First-principles data

Task: estimate the PBE+D3(BJ) result for WSSe (No. 164) (-2.4% (0001) biaxial strain).
Answer: atomic volume 17.9 Å³ per atom

Task: estimate the MACE-MPA-0 (machine-learned potential) result for Sr2Pd2Zn (No. 15).
Answer: atomic volume 24.7 Å³ per atom